Task: estimate the PBE+D3(BJ) result for YMoSe3 in P3m1 (+2.4% biaxial strain in the (0001) plane).
Answer: DOS near EF (about ±0.2 eV) 0.486 states/eV per atom, spin polarisation of the electronic states near the Fermi level -36.57 %, max. atomic spin moment ms 1.589 μB, strain energy per atom 4.169 meV atom⁻¹ and average in-plane stress (σxx + σyy)/2 (tensile > 0) 0.454 GPa

Q: What does DFT (PBE) give for Li5Ta3Cr3 in Cmcm?
A: The unit-cell edge length a is 8.866 Å, the unit cell dimension b is 16.04 Å and the unit cell dimension c is 4.953 Å.

Task: estimate the DFT-LDA result for MnZnO3 in R32 (remark: doubtful).
Answer: reciprocal of the direction-averaged inverse hole effective mass 4.787 m_e

Task: estimate the DFT (PBE) result for GaAlP2 in P3m1 (on the lattice of GaAlAs2) (remark: without LO-TO splitting).
Answer: highest Γ-point phonon frequency 362 cm^-1

Q: What does DFT-LDA give for HfZrO4 in P21/c (remark: doubtful: it includes the strain energy of another functional's geometry)?
A: The heat of formation is -3.80 eV/atom.

Q: What does DFT (PBEsol) give for NbAs in I41md (remark: doubtful: the k-mesh, or the interpolation on it, may be too coarse)?
A: The frequency of the lowest Γ-point optical mode (negative values denote imaginary frequencies) is 148.6 cm^-1.

Q: What does MACE-MPA-0 (machine-learned potential) give for Ge3HfTi2O9 in P4/mmm (remark: without LO-TO splitting)?
A: The highest Γ-point phonon frequency is 794 cm^-1.

Q: What does EAM (force field) give for Cu3Co in Fm-3m (remark: not the ground state; without LO-TO splitting)?
A: The highest Γ-point phonon frequency is 238 cm^-1.